compound & space group & system & theory & remark & result \\
\hline
monoclinic HfO2 & P21/c & Al on Hf's site next to interstitial H, charge -2 & r2SCAN meta-GGA & such values missed their lab check & initial-state O 1s BE shift vs. pristine bulk (one atom, 2.9 Å from defect center) -0.62 eV; initial-state O 1s BE shift vs. pristine bulk (one atom, 3.5 Å from defect center) -0.66 eV; initial-state O 1s core-level binding energy shift relative to pristine bulk for an atom 3.7 Å from the defect center (3rd highest value among 3 inequivalent site types at that distance) -0.57 eV; initial-state O 1s core-level binding energy shift relative to the pristine crystal for an atom 3.7 Å from the defect center (2nd highest value among 3 inequivalent site types at that distance) -0.38 eV; initial-state O 1s BE shift vs. pristine bulk (one atom at 3.7 Å from the defect center, highest-valued of 3 distinct environments there) -0.30 eV; initial-state O 1s BE shift vs. pristine bulk (one atom, 4.1 Å from defect center) -0.50 eV \\
alpha-Al2O3 & R-3c & vacancy of O next to a vacancy of O, charge +2 & r2SCAN meta-GGA & such values missed their lab check & mean initial-state O 1s binding energy shift of 2 atoms at 2.3 Å from the defect centre, relative to the pristine crystal 0.87 eV; mean initial-state O 1s binding energy shift of 2 atoms at 2.9 Å from the defect centre, relative to the pristine crystal 1.14 eV; mean initial-state O 1s binding energy shift of 2 atoms at 3.3 Å from the defect centre, relative to the pristine crystal 0.85 eV; initial-state ΔE$_B$(O 1s) w.r.t. perfect crystal (avg. of 2 atoms at r = 3.8 Å from defect center, lower-valued of 2 site types at this r) 0.94 eV; initial-state ΔE$_B$(O 1s) w.r.t. perfect crystal (avg. of 2 atoms at r = 3.8 Å from defect center, higher-valued of 2 site types at this r) 1.06 eV \\
β-Ga$_2$O$_3$ & C2/m & S$_\text{O}$–V$_\text{O}$ complex, q = 0, 3-fold coordinated O site, host O–Ga bond lengths 1.84–1.94 Å & r2SCAN meta-GGA & such values missed their lab check & O 1s BE shift vs. defect-free bulk in the initial-state approximation (single atom 3.8 Å from the defect centre, higher-valued of 2 environments at this distance) -0.05 eV; initial-state O 1s BE shift vs. pristine bulk (one atom at 3.9 Å from the defect center, lower-valued of 2 distinct environments there) 0.21 eV; O 1s BE shift vs. defect-free bulk in the initial-state approximation (single atom 3.9 Å from the defect centre, higher-valued of 2 environments at this distance) 0.28 eV; initial-state O 1s BE shift vs. pristine bulk (one atom at 4.4 Å from the defect center, lower-valued of 2 distinct environments there) -0.15 eV; O 1s BE shift vs. defect-free bulk in the initial-state approximation (single atom 4.4 Å from the defect centre, higher-valued of 2 environments at this distance) 0.22 eV \\
α-quartz SiO2 & P3221 & Ga on Si's site next to P on Si's site, charge 0 & r2SCAN meta-GGA & such values missed their lab check & initial-state O 1s BE shift vs. pristine bulk (one atom, 0.6 Å from defect center) 0.51 eV; initial-state O 1s BE shift vs. pristine bulk (one atom at 2.3 Å from the defect center, lower-valued of 2 distinct environments there) -0.94 eV; O 1s BE shift vs. defect-free bulk in the initial-state approximation (single atom 2.3 Å from the defect centre, higher-valued of 2 environments at this distance) 1.41 eV; initial-state O 1s BE shift vs. pristine bulk (one atom, 2.6 Å from defect center) 1.41 eV; initial-state O 1s BE shift vs. pristine bulk (one atom, 2.7 Å from defect center) -0.95 eV; initial-state O 1s BE shift vs. pristine bulk (one atom, 2.8 Å from defect center) 1.37 eV \\
rutile GeO2 & P42/mnm & Si on Ge's site next to interstitial H, charge +1 & r2SCAN meta-GGA & such values missed their lab check & initial-state O 1s BE shift vs. pristine bulk (one atom, 1.1 Å from defect center) 1.91 eV; mean initial-state O 1s binding energy shift of 2 atoms at 1.7 Å from the defect centre, relative to the pristine crystal 0.31 eV; mean initial-state O 1s binding energy shift of 2 atoms at 2.3 Å from the defect centre, relative to the pristine crystal 0.33 eV; initial-state O 1s BE shift vs. pristine bulk (one atom, 2.5 Å from defect center) 0.48 eV; initial-state O 1s BE shift vs. pristine bulk (one atom, 2.7 Å from defect center) 0.47 eV; mean initial-state Ge 2p binding energy shift of 2 atoms at 2.9 Å from the defect centre, relative to the pristine crystal 0.57 eV \\
HfZrO4 & Pc & F on O's site next to a vacancy of Zr, polar orthorhombic phase, Hf and Zr in alternate (001) planes, charge -3, on the O site with 2 Zr at 2.04 to 2.16 Å and 1 Hf at 2.13 Å & r2SCAN meta-GGA & such values missed their lab check & initial-state O 1s core-level binding energy shift relative to the pristine crystal for an atom 3.1 Å from the defect center (2nd highest value among 3 inequivalent site types at that distance) -0.40 eV; initial-state O 1s BE shift vs. pristine bulk (one atom at 3.1 Å from the defect center, highest-valued of 3 distinct environments there) -0.31 eV; initial-state O 1s BE shift vs. pristine bulk (one atom, 3.3 Å from defect center) -0.33 eV; initial-state O 1s BE shift vs. pristine bulk (one atom at 3.4 Å from the defect center, lower-valued of 2 distinct environments there) -1.04 eV; O 1s BE shift vs. defect-free bulk in the initial-state approximation (single atom 3.4 Å from the defect centre, higher-valued of 2 environments at this distance) -0.36 eV; initial-state O 1s BE shift vs. pristine bulk (one atom, 3.5 Å from defect center) -0.36 eV \\
InGaZnO4 & P2/m & Si on Ga's site next to a vacancy of Zn, Ga and Zn ordered in rows, charge -1 & r2SCAN meta-GGA & such values missed their lab check & O 1s BE shift vs. defect-free bulk in the initial-state approximation (single atom 3.2 Å from the defect centre, higher-valued of 2 environments at this distance) -0.10 eV; initial-state O 1s BE shift vs. pristine bulk (one atom, 3.6 Å from defect center) -1.20 eV \\
bixbyite In$_2$O$_3$ & Ia$\bar{3}$ & Si$_\text{In}$–V$_\text{In}$ complex, defect charge -2, sites: In (6 × O at 2.18 Å) and In (6 × O at 2.13–2.23 Å) & r2SCAN meta-GGA & such values missed their lab check & initial-state O 1s BE shift vs. pristine bulk (one atom, 3.3 Å from defect center) -0.32 eV; initial-state O 1s BE shift vs. pristine bulk (one atom, 3.7 Å from defect center) -1.60 eV; mean initial-state O 1s binding energy shift of 2 atoms at 3.9 Å from the defect centre, relative to the pristine crystal -1.58 eV \\
Si$_2$N$_2$O & Cmc2$_1$ & Ge$_\text{Si}$ defect, in the q = 0 charge state & r2SCAN meta-GGA & such values missed their lab check & initial-state O 1s BE shift vs. pristine bulk (one atom, 3.3 Å from defect center) 0.04 eV; initial-state N 1s BE shift vs. pristine bulk (one atom, 3.5 Å from defect center) 0.05 eV; initial-state N 1s BE shift vs. pristine bulk (one atom, 4.4 Å from defect center) -0.07 eV \\
monoclinic ZrO$_2$ & - & S$_\text{O}$ defect, q = +2, 3-fold coordinated O site, host O–Zr bond lengths 2.05–2.16 Å & r2SCAN meta-GGA & such values missed their lab check & initial-state O 1s BE shift vs. pristine bulk (one atom, 3.0 Å from defect center) 0.30 eV; initial-state O 1s BE shift vs. pristine bulk (one atom, 3.3 Å from defect center) 0.25 eV; mean initial-state O 1s binding energy shift of 2 atoms at 3.4 Å from the defect centre, relative to the pristine crystal 0.35 eV; initial-state O 1s BE shift vs. pristine bulk (one atom, 3.8 Å from defect center) 0.50 eV; initial-state O 1s BE shift vs. pristine bulk (one atom, 4.0 Å from defect center) 0.54 eV; initial-state O 1s BE shift vs. pristine bulk (one atom, 4.2 Å from defect center) 0.65 eV \\
wurtzite ZnO & - & F$_\text{O}$–Li$_\text{Zn}$ complex, in the q = 0 charge state & r2SCAN meta-GGA & such values missed their lab check & initial-state O 1s BE shift vs. pristine bulk (one atom, 2.4 Å from defect center) -0.67 eV; mean initial-state O 1s binding energy shift of 2 atoms at 2.5 Å from the defect centre, relative to the pristine crystal -0.69 eV; mean initial-state O 1s binding energy shift of 2 atoms at 3.8 Å from the defect centre, relative to the pristine crystal 0.18 eV \\
wurtzite BeO & P63mc & vacancy of O next to interstitial H, charge -1 & r2SCAN meta-GGA & such values missed their lab check & initial-state O 1s BE shift vs. pristine bulk (one atom, 4.0 Å from defect center) -0.78 eV \\
rutile SnO2 & P42/mnm & vacancy of O next to interstitial H, charge +1 & r2SCAN meta-GGA & such values missed their lab check; the H fills the vacancy & initial-state O 1s BE shift vs. pristine bulk (one atom, 2.6 Å from defect center) 0.69 eV; initial-state ΔE$_B$(O 1s) w.r.t. perfect crystal (avg. of 4 atoms at r = 2.9 Å from defect center, lower-valued of 2 site types at this r) 0.48 eV; initial-state ΔE$_B$(O 1s) w.r.t. perfect crystal (avg. of 4 atoms at r = 2.9 Å from defect center, higher-valued of 2 site types at this r) 0.54 eV; mean initial-state O 1s binding energy shift of 2 atoms at 3.2 Å from the defect centre, relative to the pristine crystal 0.39 eV; initial-state O 1s BE shift vs. pristine bulk (one atom, 3.5 Å from defect center) 0.29 eV \\